Simulation summary

Formula	Space group	Case	Theory	Volume [Å³/atom]
NiCu2O4	No. 88	-	DFT-PBE	10.0
WTiSSe3	P3m1	-	PBE+D3(BJ)	19.7
TaVRu2	P4/mmm	-1.5% biaxial strain in the (001) plane	DFT-PBEsol	14.1
Cd7Si	No. 123	-	DFT (r2SCAN)	21.2